First-principles data

HfZr3P4 in Pm-3m | LDA | D(E) averaged from about 0.4 eV below to about 0.4 eV above EF 0.463 states/eV per atom